Computed values

Calculations on a Sc(i) center in Si (charge 0, spin 3/2, about Td symmetry, nucleus: Si with 4 Si at 2.34 to 2.45 Å and 1 Sc at 2.79 Å, 2.79 Å from the atom with the most spin, mean of 6 alike) with DD-PBE0 on HSE06 geometries (remark: the ground state is unsure; sensitive to the k-mesh; the isotropic part lacks core polarization) yield an isotropic ²⁹Si hyperfine parameter A_iso of 1.47 MHz and an anisotropic ²⁹Si hyperfine constant b (A∥ = a + 2b) of -2.37 MHz. Calculations on a Pt(i) center in β-Si3N4 (P63/m) (charge +1, spin 1/2, about Ci symmetry, nucleus: Si with 4 N at 1.71 to 1.77 Å, 2.8 Å from the atom with the most spin, mean of 2 alike) with PBEsol on HSE06 geometries (remark: the isotropic part lacks core polarization) yield an isotropic ²⁹Si hyperfine parameter A_iso of 4.15 MHz and an anisotropic ²⁹Si hyperfine constant b (A∥ = a + 2b) of -0.46 MHz. With DD-PBE0 on HSE06 geometries, we obtain for a nearest-neighbor v(C)–O(C) pair in 3C-SiC (F-43m) (3C polytype, charge +1, spin 1/2, about Cs symmetry, nucleus: Si with 2 C at 2.02 Å and 3 Si at 2.35 to 2.63 Å, 2.63 Å from the atom with the most spin) (remark: the isotropic part lacks core polarization) an isotropic ²⁹Si hyperfine parameter A_iso of 79.4 MHz and an anisotropic ²⁹Si hyperfine constant b (A∥ = a + 2b) of -8.18 MHz. Calculations on an O(i) center in alpha-quartz SiO2 (P3221) (charge +1, spin 1/2, about C1 symmetry, nucleus: Si with 4 O at 1.57 to 1.78 Å, 1.78 Å from the atom with the most spin) with DD-PBE0 on HSE06 geometries (remark: the isotropic part lacks core polarization) yield an isotropic ²⁹Si hyperfine parameter A_iso of 12.7 MHz and an anisotropic ²⁹Si hyperfine constant b (A∥ = a + 2b) of -0.66 MHz.